Relaxed structures from a DFT study of the reaction In (second layer) + Si (top layer) → In (top layer) + Si (second layer) (direct exchange between the top two layers; the two bonded atoms swap places directly, with no adatom or vacancy to help) on clean Si(001)-2×1, strained by −3.0% in its plane

They can include metastable forms and reference structures, such as a clean host or a free molecule. Learned potentials proposed many of the starting structures, and made any amorphous part.

A slab (H32InSi111, net moment 1 μB), relaxed in r2SCAN+rVV10 with the first 64 atoms held:
144
Lattice="14.9135 0 0 0 14.9135 0 0 0 22.5" pbc="T T F"
H 1.864 0.753 6
H 5.593 0.753 6
H 9.321 0.753 6
H 13.049 0.753 6
H 1.864 2.975 6
H 5.593 2.975 6
H 9.321 2.975 6
H 13.049 2.975 6
H 1.864 4.482 6
H 5.593 4.482 6
H 9.321 4.482 6
H 13.049 4.482 6
H 1.864 6.704 6
H 5.593 6.704 6
H 9.321 6.704 6
H 13.049 6.704 6
H 1.864 8.21 6
H 5.593 8.21 6
H 9.321 8.21 6
H 13.049 8.21 6
H 1.864 10.432 6
H 5.593 10.432 6
H 9.321 10.432 6
H 13.049 10.432 6
H 1.864 11.938 6
H 5.593 11.938 6
H 9.321 11.938 6
H 13.049 11.938 6
H 1.864 14.16 6
H 5.593 14.16 6
H 9.321 14.16 6
H 13.049 14.16 6
Si 1.864 1.864 6.993
Si 5.593 1.864 6.993
Si 9.321 1.864 6.993
Si 13.049 1.864 6.993
Si 1.864 5.593 6.993
Si 5.593 5.593 6.993
Si 9.321 5.593 6.993
Si 13.049 5.593 6.993
Si 1.864 9.321 6.993
Si 5.593 9.321 6.993
Si 9.321 9.321 6.993
Si 13.049 9.321 6.993
Si 1.864 13.049 6.993
Si 5.593 13.049 6.993
Si 9.321 13.049 6.993
Si 13.049 13.049 6.993
Si 0 1.864 8.38
Si 3.728 1.864 8.38
Si 7.457 1.864 8.38
Si 11.185 1.864 8.38
Si 0 5.593 8.38
Si 3.728 5.593 8.38
Si 7.457 5.593 8.38
Si 11.185 5.593 8.38
Si 0 9.321 8.38
Si 3.728 9.321 8.38
Si 7.457 9.321 8.38
Si 11.185 9.321 8.38
Si 0 13.049 8.38
Si 3.728 13.049 8.38
Si 7.457 13.049 8.38
Si 11.185 13.049 8.38
Si 3.755 0.004 9.766
Si 7.4 0 9.77
Si 14.861 0.001 9.765
Si 3.796 3.731 9.762
Si 7.459 3.733 9.773
Si 11.277 3.73 9.755
Si 14.901 3.726 9.759
Si 11.148 7.436 9.796
Si 3.722 7.468 9.752
Si 7.392 7.451 9.785
Si 14.833 7.462 9.759
Si 3.801 11.187 9.777
Si 7.437 11.184 9.767
Si 11.242 11.186 9.773
Si 14.9 11.186 9.765
Si 11.21 14.906 9.763
Si 9.39 3.672 11.049
Si 1.85 0.005 11.062
Si 1.89 3.721 11.054
Si 1.819 7.472 11.054
Si 9.336 11.126 11.071
Si 1.893 11.184 11.065
Si 9.305 14.839 11.06
Si 5.571 0.034 11.248
Si 13.03 0.002 11.234
Si 13.095 3.741 11.246
Si 5.627 3.759 11.23
Si 9.247 7.312 11.16
Si 5.53 7.512 11.219
Si 13.002 7.468 11.228
Si 13.083 11.199 11.239
Si 5.636 11.209 11.266
Si 9.36 1.798 12.388
Si 1.884 1.866 12.433
Si 1.801 5.596 12.389
Si 9.329 9.244 12.416
Si 1.874 9.324 12.439
Si 1.868 13.052 12.419
Si 9.307 12.987 12.456
Si 9.359 5.41 12.573
Si 5.495 5.647 12.604
Si 5.611 1.915 12.67
Si 13.078 1.866 12.656
Si 13.065 5.619 12.665
Si 5.611 9.343 12.706
Si 13.062 9.331 12.656
Si 5.603 13.092 12.684
Si 13.054 13.063 12.674
Si 7.602 1.922 13.907
Si 3.567 5.514 13.902
Si 11.114 9.442 13.942
Si 0.101 1.75 13.976
Si 3.666 2.032 13.989
Si 11.138 2.006 13.951
Si 11.183 5.483 14.037
Si 0.076 5.722 13.973
Si 0.087 9.207 13.98
Si 7.603 9.319 13.981
Si 3.654 9.477 14.003
Si 3.64 12.975 13.966
Si 11.102 12.957 13.979
Si 0.095 13.176 13.971
Si 7.523 13.319 14.027
In 7.22 6.066 14.425
Si 8.641 3.918 14.58
Si 10.205 0.049 14.708
Si 2.749 0.05 14.717
Si 0.992 3.741 14.709
Si 2.717 7.498 14.707
Si 0.99 11.192 14.718
Si 8.482 11.345 14.689
Si 10.246 7.481 14.772
Si 0.547 0.008 15.513
Si 8.012 0.195 15.501
Si 3.198 3.796 15.493
Si 0.522 7.463 15.517
Si 3.192 11.234 15.514
Si 10.668 11.192 15.499
Si 10.768 3.719 15.559
Si 8.22 7.92 15.869

A slab (H32InSi111, net moment 1 μB), relaxed in r2SCAN+rVV10 with the first 64 atoms held:
144
Lattice="14.9135 0 0 0 14.9135 0 0 0 22.5" pbc="T T F"
H 1.864 0.753 6
H 5.593 0.753 6
H 9.321 0.753 6
H 13.049 0.753 6
H 1.864 2.975 6
H 5.593 2.975 6
H 9.321 2.975 6
H 13.049 2.975 6
H 1.864 4.482 6
H 5.593 4.482 6
H 9.321 4.482 6
H 13.049 4.482 6
H 1.864 6.704 6
H 5.593 6.704 6
H 9.321 6.704 6
H 13.049 6.704 6
H 1.864 8.21 6
H 5.593 8.21 6
H 9.321 8.21 6
H 13.049 8.21 6
H 1.864 10.432 6
H 5.593 10.432 6
H 9.321 10.432 6
H 13.049 10.432 6
H 1.864 11.938 6
H 5.593 11.938 6
H 9.321 11.938 6
H 13.049 11.938 6
H 1.864 14.16 6
H 5.593 14.16 6
H 9.321 14.16 6
H 13.049 14.16 6
Si 1.864 1.864 6.993
Si 5.593 1.864 6.993
Si 9.321 1.864 6.993
Si 13.049 1.864 6.993
Si 1.864 5.593 6.993
Si 5.593 5.593 6.993
Si 9.321 5.593 6.993
Si 13.049 5.593 6.993
Si 1.864 9.321 6.993
Si 5.593 9.321 6.993
Si 9.321 9.321 6.993
Si 13.049 9.321 6.993
Si 1.864 13.049 6.993
Si 5.593 13.049 6.993
Si 9.321 13.049 6.993
Si 13.049 13.049 6.993
Si 0 1.864 8.38
Si 3.728 1.864 8.38
Si 7.457 1.864 8.38
Si 11.185 1.864 8.38
Si 0 5.593 8.38
Si 3.728 5.593 8.38
Si 7.457 5.593 8.38
Si 11.185 5.593 8.38
Si 0 9.321 8.38
Si 3.728 9.321 8.38
Si 7.457 9.321 8.38
Si 11.185 9.321 8.38
Si 0 13.049 8.38
Si 3.728 13.049 8.38
Si 7.457 13.049 8.38
Si 11.185 13.049 8.38
Si 7.453 0.002 9.776
Si 11.233 0.001 9.776
Si 3.758 3.727 9.765
Si 7.408 3.729 9.778
Si 11.206 3.73 9.767
Si 14.858 3.729 9.765
Si 3.784 7.462 9.759
Si 7.452 7.452 9.775
Si 11.233 7.454 9.776
Si 14.899 7.462 9.757
Si 3.74 11.184 9.765
Si 7.385 11.186 9.768
Si 11.196 11.187 9.768
Si 14.847 11.186 9.768
Si 3.784 14.906 9.759
Si 14.899 14.911 9.758
Si 1.886 0 11.059
Si 9.347 0.03 11.111
Si 1.849 3.726 11.056
Si 9.313 3.735 11.085
Si 9.346 7.42 11.109
Si 1.886 7.463 11.06
Si 1.835 11.183 11.064
Si 9.285 11.194 11.064
Si 5.572 3.724 11.25
Si 13.028 3.733 11.237
Si 5.612 7.469 11.222
Si 13.085 7.477 11.225
Si 5.553 11.18 11.245
Si 13.015 11.191 11.243
Si 5.612 14.888 11.222
Si 13.084 14.904 11.226
Si 1.864 1.864 12.423
Si 1.867 5.593 12.411
Si 1.859 9.321 12.433
Si 9.309 9.322 12.422
Si 1.86 13.05 12.421
Si 9.318 1.913 12.488
Si 9.321 5.548 12.512
Si 9.308 13.052 12.452
Si 5.56 1.827 12.639
Si 13.071 1.852 12.64
Si 5.57 5.616 12.645
Si 13.073 5.618 12.641
Si 5.587 9.317 12.674
Si 13.047 9.33 12.671
Si 5.592 13.039 12.68
Si 13.045 13.053 12.674
Si 3.637 1.727 13.976
Si 7.479 1.816 13.951
Si 11.156 1.759 13.968
Si 0.087 1.987 13.968
Si 0.096 5.488 13.955
Si 7.473 5.563 13.986
Si 3.634 5.71 13.961
Si 11.172 5.75 13.989
Si 3.639 9.194 13.983
Si 11.09 9.237 13.962
Si 0.079 9.449 13.985
Si 7.534 9.453 13.98
Si 0.085 12.94 13.972
Si 7.522 12.858 14.016
Si 3.634 13.157 13.971
Si 11.102 13.179 13.993
Si 0.99 0.007 14.717
Si 2.743 3.719 14.701
Si 0.992 7.468 14.716
Si 8.46 7.492 14.678
Si 2.732 11.176 14.721
Si 10.178 11.207 14.729
Si 8.463 14.815 14.686
Si 10.505 3.755 14.874
Si 10.657 0.02 15.509
Si 0.536 3.74 15.494
Si 3.193 7.445 15.514
Si 10.654 7.495 15.504
Si 0.53 11.197 15.514
Si 3.192 14.9 15.515
Si 7.98 11.146 15.553
In 8.021 3.675 15.701

A slab (H32InSi111, net moment 1 μB), relaxed in r2SCAN+rVV10 with the first 64 atoms held:
144
Lattice="14.9135 0 0 0 14.9135 0 0 0 22.5" pbc="T T F"
H 1.864 0.753 6
H 5.593 0.753 6
H 9.321 0.753 6
H 13.049 0.753 6
H 1.864 2.975 6
H 5.593 2.975 6
H 9.321 2.975 6
H 13.049 2.975 6
H 1.864 4.482 6
H 5.593 4.482 6
H 9.321 4.482 6
H 13.049 4.482 6
H 1.864 6.704 6
H 5.593 6.704 6
H 9.321 6.704 6
H 13.049 6.704 6
H 1.864 8.21 6
H 5.593 8.21 6
H 9.321 8.21 6
H 13.049 8.21 6
H 1.864 10.432 6
H 5.593 10.432 6
H 9.321 10.432 6
H 13.049 10.432 6
H 1.864 11.938 6
H 5.593 11.938 6
H 9.321 11.938 6
H 13.049 11.938 6
H 1.864 14.16 6
H 5.593 14.16 6
H 9.321 14.16 6
H 13.049 14.16 6
Si 1.864 1.864 6.993
Si 5.593 1.864 6.993
Si 9.321 1.864 6.993
Si 13.049 1.864 6.993
Si 1.864 5.593 6.993
Si 5.593 5.593 6.993
Si 9.321 5.593 6.993
Si 13.049 5.593 6.993
Si 1.864 9.321 6.993
Si 5.593 9.321 6.993
Si 9.321 9.321 6.993
Si 13.049 9.321 6.993
Si 1.864 13.049 6.993
Si 5.593 13.049 6.993
Si 9.321 13.049 6.993
Si 13.049 13.049 6.993
Si 0 1.864 8.38
Si 3.728 1.864 8.38
Si 7.457 1.864 8.38
Si 11.185 1.864 8.38
Si 0 5.593 8.38
Si 3.728 5.593 8.38
Si 7.457 5.593 8.38
Si 11.185 5.593 8.38
Si 0 9.321 8.38
Si 3.728 9.321 8.38
Si 7.457 9.321 8.38
Si 11.185 9.321 8.38
Si 0 13.049 8.38
Si 3.728 13.049 8.38
Si 7.457 13.049 8.38
Si 11.185 13.049 8.38
Si 7.437 0 9.767
Si 14.901 -0.001 9.764
Si 3.723 3.717 9.752
Si 7.392 3.735 9.784
Si 11.151 3.748 9.795
Si 14.834 3.724 9.759
Si 3.793 7.455 9.762
Si 7.458 7.452 9.772
Si 11.276 7.454 9.756
Si 14.9 7.459 9.759
Si 3.755 11.181 9.766
Si 7.4 11.185 9.77
Si 11.21 11.193 9.762
Si 14.862 11.185 9.765
Si 3.802 14.912 9.777
Si 11.243 14.912 9.772
Si 9.387 7.507 11.05
Si 1.894 0.002 11.065
Si 9.337 0.052 11.07
Si 1.82 3.713 11.054
Si 1.888 7.464 11.055
Si 1.85 11.18 11.063
Si 9.306 11.256 11.06
Si 5.531 3.675 11.221
Si 13.003 3.719 11.229
Si 9.249 3.865 11.157
Si 5.625 7.429 11.229
Si 13.095 7.445 11.246
Si 5.571 11.153 11.249
Si 13.031 11.184 11.234
Si 13.084 14.901 11.239
Si 5.637 14.891 11.267
Si 1.875 1.862 12.439
Si 9.33 1.933 12.413
Si 1.799 5.588 12.389
Si 1.883 9.319 12.435
Si 9.357 9.382 12.384
Si 1.87 13.047 12.418
Si 9.309 13.107 12.458
Si 5.491 5.542 12.604
Si 9.364 5.766 12.57
Si 5.614 1.843 12.706
Si 13.064 1.856 12.655
Si 13.065 5.568 12.666
Si 5.609 9.272 12.67
Si 13.077 9.321 12.655
Si 5.604 13.007 12.687
Si 13.055 13.038 12.674
Si 11.114 1.754 13.939
Si 3.565 5.676 13.903
Si 11.134 9.192 13.946
Si 7.601 9.266 13.907
Si 3.656 1.712 14.001
Si 7.606 1.86 13.98
Si 0.088 1.976 13.98
Si 0.076 5.46 13.974
Si 11.185 5.712 14.04
Si 3.665 9.159 13.99
Si 0.1 9.433 13.977
Si 7.525 12.777 14.031
Si 0.097 12.92 13.97
Si 3.64 13.128 13.968
Si 11.106 13.152 13.983
In 7.229 5.125 14.41
Si 8.646 7.275 14.582
Si 2.716 3.69 14.704
Si 0.991 7.442 14.71
Si 2.751 11.14 14.721
Si 10.206 11.15 14.71
Si 8.488 14.75 14.687
Si 0.993 14.904 14.717
Si 10.249 3.715 14.775
Si 10.672 0.005 15.499
Si 0.523 3.72 15.518
Si 3.197 7.394 15.495
Si 8.013 10.99 15.505
Si 0.547 11.177 15.513
Si 3.193 14.87 15.515
Si 10.772 7.48 15.556
Si 8.222 3.27 15.861

A slab (H32InSi111, net moment 1 μB), relaxed in r2SCAN+rVV10 with the first 64 atoms held:
144
Lattice="14.9135 0 0 0 14.9135 0 0 0 22.5" pbc="T T F"
H 1.864 0.753 6
H 5.593 0.753 6
H 9.321 0.753 6
H 13.049 0.753 6
H 1.864 2.975 6
H 5.593 2.975 6
H 9.321 2.975 6
H 13.049 2.975 6
H 1.864 4.482 6
H 5.593 4.482 6
H 9.321 4.482 6
H 13.049 4.482 6
H 1.864 6.704 6
H 5.593 6.704 6
H 9.321 6.704 6
H 13.049 6.704 6
H 1.864 8.21 6
H 5.593 8.21 6
H 9.321 8.21 6
H 13.049 8.21 6
H 1.864 10.432 6
H 5.593 10.432 6
H 9.321 10.432 6
H 13.049 10.432 6
H 1.864 11.938 6
H 5.593 11.938 6
H 9.321 11.938 6
H 13.049 11.938 6
H 1.864 14.16 6
H 5.593 14.16 6
H 9.321 14.16 6
H 13.049 14.16 6
Si 1.864 1.864 6.993
Si 5.593 1.864 6.993
Si 9.321 1.864 6.993
Si 13.049 1.864 6.993
Si 1.864 5.593 6.993
Si 5.593 5.593 6.993
Si 9.321 5.593 6.993
Si 13.049 5.593 6.993
Si 1.864 9.321 6.993
Si 5.593 9.321 6.993
Si 9.321 9.321 6.993
Si 13.049 9.321 6.993
Si 1.864 13.049 6.993
Si 5.593 13.049 6.993
Si 9.321 13.049 6.993
Si 13.049 13.049 6.993
Si 0 1.864 8.38
Si 3.728 1.864 8.38
Si 7.457 1.864 8.38
Si 11.185 1.864 8.38
Si 0 5.593 8.38
Si 3.728 5.593 8.38
Si 7.457 5.593 8.38
Si 11.185 5.593 8.38
Si 0 9.321 8.38
Si 3.728 9.321 8.38
Si 7.457 9.321 8.38
Si 11.185 9.321 8.38
Si 0 13.049 8.38
Si 3.728 13.049 8.38
Si 7.457 13.049 8.38
Si 11.185 13.049 8.38
Si 3.785 0 9.769
Si 7.431 -0.001 9.765
Si 11.242 0 9.769
Si 14.889 0.001 9.766
Si 3.744 3.726 9.76
Si 7.409 3.734 9.78
Si 11.205 3.728 9.764
Si 14.856 3.727 9.766
Si 3.792 7.457 9.77
Si 7.444 7.456 9.772
Si 11.245 7.457 9.774
Si 14.897 7.458 9.763
Si 3.742 11.186 9.761
Si 7.407 11.18 9.78
Si 11.202 11.186 9.765
Si 14.855 11.188 9.766
Si 1.881 0.006 11.062
Si 1.843 3.728 11.063
Si 9.316 3.745 11.085
Si 9.346 7.449 11.081
Si 1.888 7.463 11.063
Si 1.841 11.186 11.065
Si 9.312 11.166 11.088
Si 9.335 14.907 11.06
Si 13.072 0.004 11.248
Si 5.558 3.722 11.233
Si 13.024 3.725 11.234
Si 5.624 7.454 11.247
Si 13.083 7.461 11.241
Si 5.557 11.186 11.234
Si 13.022 11.197 11.234
Si 5.617 14.91 11.246
Si 1.858 1.867 12.432
Si 9.317 1.862 12.417
Si 1.862 5.596 12.419
Si 1.861 9.324 12.434
Si 9.314 13.046 12.434
Si 1.858 13.054 12.42
Si 9.342 5.602 12.48
Si 9.331 9.3 12.467
Si 5.58 1.863 12.674
Si 13.043 1.87 12.675
Si 5.576 5.58 12.67
Si 13.051 5.587 12.657
Si 5.573 9.326 12.671
Si 13.05 9.338 12.656
Si 5.581 13.043 12.676
Si 13.039 13.054 12.678
Si 7.527 5.388 13.927
Si 7.524 9.499 13.927
Si 3.635 1.735 13.986
Si 11.083 1.777 13.968
Si 0.078 1.991 13.982
Si 7.541 1.966 13.956
Si 0.084 5.482 13.961
Si 3.63 5.701 13.973
Si 11.161 5.768 14.034
Si 3.635 9.193 13.989
Si 11.145 9.183 14.012
Si 0.076 9.448 13.976
Si 0.083 12.938 13.971
Si 7.532 12.925 13.976
Si 3.627 13.156 13.973
Si 11.088 13.172 13.988
Si 0.986 0.007 14.719
Si 2.725 3.719 14.718
Si 10.204 3.782 14.714
Si 0.977 7.464 14.718
Si 2.726 11.173 14.723
Si 10.194 11.17 14.717
Si 8.455 14.903 14.718
In 8.595 7.447 15.158
Si 10.649 0.022 15.52
Si 0.524 3.742 15.511
Si 8.004 3.705 15.516
Si 3.182 7.443 15.518
Si 0.523 11.193 15.511
Si 7.994 11.185 15.524
Si 3.187 14.9 15.516
Si 11.141 7.483 15.678
